r2SCAN ΔSCF gives an O atom (neighbours Zn at 1.99 Å (which has 4 O), Zn at 2.01 Å (3 O), In at 2.10 Å (4 O), Zn at 2.32 Å (4 O); 2.94 Å from the defect) at interstitial H (charge -1; as H on metal; nearest metals Zn at 1.6 Å, In at 2.0 Å, In at 2.7 Å, Zn at 2.7 Å and Zn at 2.8 Å) in amorphous In-Zn oxide (In:Zn = 1:1) (remark: not checked against measurements; a learned potential made the glass; usually not the lowest form at this charge; includes a lasting rearrangement of the glass; without the cell's charged background, about 0.2 eV higher per unit of positive charge) an O 1s core-level shift (CLS) from the mean O binding energy in the pristine film of 0.17 eV.

r2SCAN meta-GGA predicts that an H atom (neighbours Ga at 1.69 Å (which has 3 O), Ga at 1.73 Å (3 O); nearest O at 2.63 and 2.64 Å) at an O vacancy holding one H (charge 0; as H on metal; the missing O was bonded to 1 In and 2 Ga; nearest metals Ga at 1.8 Å, Ga at 2.0 Å, In at 2.4 Å, Zn at 3.3 Å and In at 3.6 Å) in amorphous InGaZnO_x (In/Ga/Zn molar ratio 1/3/2) (remark: a learned potential made the glass; this form is never the stable one in HSE06) has a s-projected atomic spin population (PAW sphere) of 0.004 electrons.

DD-PBE0 on HSE06 geometries gives a Co atom occupying a Hf lattice site in HfZrO4 (HZO) (Pc, #7) (polar orthorhombic phase, Hf and Zr in alternate (001) planes, charge -2, spin 3/2, about C1 symmetry, nucleus: Hf with 7 O at 2.04 to 2.30 Å, 3.71 Å from the atom with the most spin) an atomic spin population (Voronoi partitioning) of 0.002 electrons.

PBEsol on HSE06 geometries gives a Ca atom occupying an Y lattice site in cubic yttrium oxide (Ia-3, #206) (charge 0, spin 1/2, on the Y site with 6 O at a mean 2.28 Å, about C1 symmetry, nucleus: O with 3 Y at 2.30 to 2.53 Å and 1 Ca at 2.52 Å, with the most spin) (remark: a lower, rearranged state exists) an a_iso(¹⁷O) of -15.7 MHz, an electron–nuclear dipolar coupling constant T for ¹⁷O (A∥ = A_iso + 2T) of -68.6 MHz, a ¹⁷O NQCC of -8.33 MHz and an atomic spin population (Voronoi partitioning) of 0.480 electrons.

ωB97M-V//ωB97X-D3(BJ) gives the gas-phase dissociative electron attachment e⁻ + Ti(C5Me5)H3 → Ti(C5Me5)H2 + H⁻ (remark: not checked against measurements) a thermochemical threshold Eth(0 K) of 1.61 eV.

r2SCAN molecular dynamics gives one impact of a neutral 25 eV Ar atom on H-terminated Si(111) (one H per surface Si atom) (incident along the normal, aimed at a point 0.1 Å from the highest Si atom, on a line that passes 0.10 Å from H 1.5 Å above the top and 0.10 Å from Si at the top, slab at 0 K, at the moment of the greatest force on the projectile) (remark: one trajectory, not a mean) a projectile force F_proj of 17.6 eV/Å, an internuclear distance between the projectile and the closest H atom of 1.27 Å, a vertical distance of the projectile below the host's top atom (negative above it) of -2.24 Å and an Ek(projectile) of 15.29 eV.

rev-vdW-DF2//r2SCAN+rVV10 predicts that MoCl5 on the bare In2O3(111) surface, bixbyite structure (coverage 0.56 per nm², reacted: split into MoOCl3 (with O from the surface, on In and O) and 2 × Cl (on In), 2 Mo-Cl bonds opened) (remark: not checked against measurements; other products may be lower) has an energy of reactive adsorption from the gas phase, negative for exothermic adsorption of -5.10 eV.

r2SCAN+rVV10 gives a loss peak (mostly the bend of CH bonded to two C and two Mo) in the infrared difference spectrum (after less before, reacting groups only, field normal to the surface, 20 cm-1 line width) of the step C5H5* → C5H4* + H* (earlier: Cp is adsorbed alone) on bare Mo(110) (1.1 nm² cell) (remark: not checked against measurements; the product may have lower forms) a per-cell reduction in infrared intensity IIR, from peak height as a single-line equivalent of 2.4 km/mol.

RPBE//rev-vdW-DF2 predicts that AlF2I* → AlF2* + I* on the Al-terminated NiAl(100) surface has an activation energy (Ea) relative to the adsorbed reactant state of 0.18 eV and an apparent activation barrier, referenced to the gas-phase reactant of -1.94 eV.

HSE06 hybrid DFT gives interstitial H near the SiO2 interfaces with the +c and −c polar faces of 4H-SiC (interface model 3) (5.0 Å into the amorphous SiO2 from interface 1, the Si face, (0001), of 4H-SiC against SiO2, bonded to 1 O at charge +1, bonded to 1 Si at charge -1) (remark: one site in one model) a total spin magnetic moment (q = -1) of 0.00 μ_B, a shortest bond distance from the H atom, to a neighbouring Si, charge state -1 of 1.483 Å and an IAO charge of the H atom, charge state -1 of -0.21 e.

B3LYP-D4/C-PCM gives the second transition state in the aqueous cleavage of the Ge-Si bond of Ge(SiH3)(OH)F-SiH3 (a cluster model of SiGe) by OH⁻ (3 further explicit waters, etchant at 1 mol/L, associative path; at this point: Ge-Si breaks) an interatomic distance r(Ge-Si) for the bond to the departing group of 3.688 Å and an unsigned wavenumber of the imaginary mode of 41 1/cm.

TASK gives interstitial O near the a-HfO2/a-In3GaZn2O8 interface (1.4 Å into the amorphous HfO2 from interface 2, bonded to 2 Hf + 1 O at charge 0, bonded to 2 Hf + 1 Zn at charge -2) (remark: one site in one model; a metastable level in HSE06; the defect moves or rebonds away from this site; not converged with the cell's size; the same calculation in HSE06 missed its lab check) a (0/-1) charge transition level above the VBM of amorphous In3GaZn2O8 of 1.26 eV and a (-1/-2) charge transition level above the VBM of amorphous In3GaZn2O8 of 0.23 eV.

rev-vdW-DF2 predicts that the reaction AlI2* + NiCl2* → AlClI2* + NiCl* on Al-terminated Ni2Al3(10-11) (remark: this method missed its lab check; close to its periodic image, so may depend on the cell's size; the barrier may be far too high, as the top wasn't joined to the reactant; no saddle, as the path falls straight to the products) has an energy of the highest point on the proposed path relative to the reactants adsorbed separately of 0.48 eV.

LAK + Landauer transport gives Cl at the Σ3 (111)[1-10] symmetric tilt grain boundary in bcc W (interstitial, 1.44 solute atoms per nm²) (remark: the same calculation in r2SCAN missed its lab check on pure metals' clean boundaries; may not be converged) an additional specific resistance due to the solute of -0.24 fΩ m², a specific resistance (resistance × area) of 1.44 fΩ m², an average probability of electron reflection of 51.5 % and a Landauer conductance per unit cross-sectional area of 0.3576 ×10¹⁵ S/m².

RPBE//r2SCAN+rVV10 predicts that the reaction ZrI3* + F* + HI(g) → ZrI4* + HF(g) at a top Zr atom (originally bonded to 6 F) on ZrF4 in amorphous form (1.39 nm² cell) (remark: not checked against measurements; one site of one small amorphous model) has a reaction energy of the ligand's uptake of -1.15 eV.

PBEsol (partly with r2SCAN force constants) + T-matrix and Boltzmann transport predicts that Pb on Si's site in beta-Si3N4 (P63/m) (neutral, 1e20 defects/cm³, 300 K, relaxation-time approximation) (remark: the same calculation in r2SCAN missed its lab check; this method makes the pure crystal's conductivity far too high) has a frequency below which phonons carry 50% of the heat of 5.9 THz and a phonon MFP at 50% thermal conductivity accumulation of 32 nm.

HSE06 ΔSCF on r2SCAN+rVV10 geometries predicts that a surface Zr atom (bonded to 7 O, and to F of the adsorbate; 1.7 Å below the adsorbate-free surface's top heavy atom) beside intact adsorbed BF3 on surface-hydroxylated m-ZrO2(-111) (4.5 OH_br/nm²) (coverage 0.75 per nm²) (remark: its lab check passed, but had no case like this; its calibration, in a metal, may not carry over; a bond of the surface opens; less sure for a transition metal in a compound) has a binding energy Eb of the zirconium 3d5/2 level with respect to the vacuum level of the surface without adsorbates (calibrated to one measured line) of 186.47 eV.

r2SCAN meta-GGA gives substitutional Pt on the W site in amorphous WN (mean over sites) (remark: not checked against measurements; a learned potential made the glass; some hops end in hardly any well; some hops differ from the host atom's; some hops don't start from their lowest state; only 2 sites gave a value; sites were chosen for an easy hop of the host's atom) a vacancy-hop activation energy relative to W self-diffusion (migration barrier difference minus binding energy) of -0.31 eV.

DFT (PBEsol) predicts that the band of the Si-O stretch of OH bonded to Hf and Si (one mode per cell) at the reacting site after the step O-H* + HfCl4 → O-HfCl3* + HCl on (0001) surface of α-quartz SiO2 bearing 9.7 geminal silanols per nm² (1.4 nm² cell) (remark: not checked against measurements; the product may have lower forms; less sure, as it couples to atoms that were held; rough, from few k-points) has an in-plane infrared intensity Ix + Iy per cell of 170 km/mol.

r2SCAN on HSE06 geometries predicts that a defect pair of a Ta atom occupying a Hf lattice site and a La atom occupying a Hf lattice site in monoclinic hafnium oxide (P21/c, #14) (charge -1, spin 1/2, about C1 symmetry, nucleus: La with 7 O at 2.25 to 2.45 Å, part of the defect, 3.35 Å from the atom with the most spin) (remark: hardly checked against measurements for such a metal; the isotropic part lacks core polarization) has a ¹³⁹La isotropic hyperfine coupling constant of -1.09 MHz and an axial component T of the ¹³⁹La A-tensor (A∥ = a_iso + 2T) of 0.45 MHz.

LAK on r2SCAN geometries predicts that a Ga atom (bonded to 4 O; to 5 O without the defect; 2.97 Å from the defect) at an O vacancy (charge +2; the missing O was bonded to 1 In and 2 Ga; nearest metals In at 2.1 Å, Ga at 2.2 Å, Ga at 2.4 Å, Ga at 3.0 Å and Ga at 3.7 Å) in amorphous In-Ga-O with In:Ga = 1:2 (remark: such values missed their lab check; a learned potential made the glass; includes a lasting rearrangement of the glass) has a ⁷¹Ga NMR quadrupolar coupling parameter C_Q of -16.6 MHz.

transition-state theory on HSE06-D3(BJ)//r2SCAN+rVV10 gives the ligand transfer F* + WCl6 → Cl* + WFCl5, which hands Cl to a top Hf atom (originally bonded to 6 F) on HfF4(100) (1.52 nm² cell) (remark: r2SCAN+rVV10 missed its lab check on barriers) a log10 of the rate of passing over the activation barrier in s⁻¹ per available site, gas reactant at 1 Torr, 150 °C of 0.2, a log10 of the rate of passing over the activation barrier in s⁻¹ per available site, gas reactant at 1 Torr, 250 °C of 0.2, a log10 of the rate of passing over the activation barrier in s⁻¹ per available site, gas reactant at 1 Torr, 350 °C of 0.2, a log10(k/s⁻¹) from the adsorbed state at 150 °C of 2.4, a log10(k/s⁻¹) from the adsorbed state at 250 °C of 4.3 and a log10(k/s⁻¹) from the adsorbed state at 350 °C of 5.6.

r2SCAN meta-GGA predicts that an O atom (bonded to 3 In and 1 Ga; 2.87 Å from the defect) at two interstitial H from a split H2 (charge 0; as one H on metal and a hydroxyl; the metals nearest to either H are In at 1.7 Å, Ga at 2.5 Å, In at 2.7 Å, In at 2.8 Å and In at 3.0 Å) in amorphous In-Ga-O with In:Ga = 2:1 (remark: such values missed their lab check; a learned potential made the glass) has a ¹⁷O quadrupole coupling constant (C_Q) of 2.15 MHz and an EFG asymmetry parameter η of 0.87.

RPBE//rev-vdW-DF2 predicts that TaF5 adsorbed on Al-terminated Al3Ta(110) precovered with 3.6 CH3CH(CH2)CH3 per nm² (1.4 nm² cell) (remark: the same calculation in rev-vdW-DF2 missed its lab check on clean surfaces; the layer rearranges into a higher form than its reference, and a lower one may exist; an adsorbed state may be short-lived) has an adsorbate binding energy (negative = attractive) of 0.91 eV and a ΔΔE_ads vs. clean surface (positive = weaker binding) of 1.79 eV.

rev-vdW-DF2 predicts that the reaction SiH3N(CH3)2* → SiH2N(CH3)2* + H* on Ni/Si-terminated NiSi(111) precovered with 1.9 acac per nm² (1.54 nm² cell, acac: acetylacetonate) (remark: this method missed its lab check on clean surfaces' barriers; the saddle has no imaginary mode on a rigid slab; it binds differently on the clean surface; the clean surface's cell may differ in width; the clean surface's value is doubtful) has an ETS(covered) − ETS(clean), both relative to the gas phase of 1.00 eV.

ωB97M-V/SMD//B3LYP-D4 gives scission of the hafnium–oxygen bond of Hf(OH)3-OY(OH)2(H2O), a cluster model of doped or mixed HfO2, by H3PO4 in water (3 further explicit waters, etchant at 1 mol/L, a path on which the metal first binds the new group) (remark: this method missed its lab check; includes the metal's uptake of water; the metal may hold too few waters; forms with a further bridge, which can be much lower, were left out) a Gibbs free energy of association of the separated reactants into the reactant complex at 25 °C of -154.8 kJ mol⁻¹, a ΔG_TS1 relative to the sum of the isolated reactants (Hf–O bond making, T = 25 °C) of -129.6 kJ mol⁻¹, a Gibbs free energy at 25 °C of intermediate Int1 (after the metal binds a new ligand other than water, before bond cleavage) referenced to the infinitely separated reactants of -196.1 kJ mol⁻¹, a Gibbs free energy of the second intermediate (bond intact, new non-water ligand on the metal) relative to the separated reactants at 25 °C of -164.7 kJ mol⁻¹, a free energy at 25 °C of the third activated complex (cleavage of the Hf-O bond) with the separated reactants taken as zero of -154.3 kJ mol⁻¹ and a ΔG(separated reactants → product complex) at 25 °C of -159.0 kJ mol⁻¹.

LAK on r2SCAN geometries predicts that an O atom (bonded to 3 Ga; 3.53 Å from the defect) at interstitial H (charge +1; as a hydroxyl; nearest metals Zn at 2.3 Å, Ga at 2.4 Å, Ga at 2.9 Å, Zn at 3.0 Å and Ga at 3.1 Å) in amorphous Ga-Zn-O with Ga:Zn = 2:1 (remark: such values missed their lab check; a learned potential made the glass; includes a lasting rearrangement of the glass) has a ¹⁷O quadrupole coupling constant (C_Q) of 6.50 MHz.

HISS + one-dimensional multiphonon theory with HSE06 coupling predicts that S on Zn's site in zinc-blende ZnS (F-43m) (net spin 0 μB at charge +2 and 1 μB at charge +1) (remark: the spin is unsure; a lower electronic state was found; depends on where the coupling is taken; such values missed their lab check badly, and real capture can be far faster) has a direct MPE hole capture cross section at room temperature (initial charge +1) of 1.4e-17 cm².

RPBE predicts that Au at the coincidence interface of Cu(111) with Ta-terminated WC-type TaN(0001) (one solute atom per 0.66 nm², matched at 4:3 surface cells, rotated by 30°, TaN strained by -0.6% and -0.6%) (remark: the same calculation in r2SCAN missed its lab check; an idealized interface, with no sites tried inside the TaN; the conductor would break within itself first) has a Rice-Wang embrittlement energy per solute atom, signed negative for embrittlers and positive for cohesion enhancers, solute ending up on the TaN fracture surface of -1.16 eV.

LAK on r2SCAN geometries predicts that an In atom (with a share of the trapped electrons; neighbours O at 2.11, 2.17 and 2.19 Å; nearest metal In at 2.80 Å; 3.25 Å from the defect) at interstitial H (charge -1; as a hydroxyl; nearest metals In at 2.6 Å, In at 2.6 Å, In at 3.0 Å, In at 3.0 Å and Ga at 3.2 Å) in amorphous In-Ga-O with In:Ga = 3:1 (remark: such values missed their lab check, which had only other elements; a learned potential made the glass; it may ionize in a larger cell; metals trap two of the electrons, and in HSE06 such forms are almost never as stable as charge +1; includes a lasting rearrangement of the glass) has a ¹¹⁵In nuclear quadrupole coupling constant (C_Q) of -341 MHz and an EFG asymmetry parameter η of 0.22.

r2SCAN+rVV10 predicts that a 6-atom Mo cluster on bare monoclinic WO3(001) (lowest form found, unreacted with the surface) (remark: this method missed its lab check; an atom lies within the surface; includes a change of depth between the clusters; rests on an intact structure that is metastable against reacting with the surface) has a splitting energy into 3-atom + 3-atom adsorbed clusters of -0.09 eV.

r2SCAN meta-GGA gives an In atom (bonded to 5 O; to 6 O without the defect; 2.65 Å from the defect) at an O vacancy (charge 0; the missing O was bonded to 3 In; nearest metals In at 1.5 Å, In at 1.9 Å, In at 2.7 Å, In at 2.8 Å and Zn at 2.9 Å) in amorphous In-Zn oxide (In:Zn = 5:1) (remark: such values missed their lab check, which had only other elements; a learned potential made the glass; the sign means little, as η is near 1) a ¹¹⁵In nuclear quadrupole coupling constant (C_Q) of 250 MHz and an EFG asymmetry parameter η of 0.93.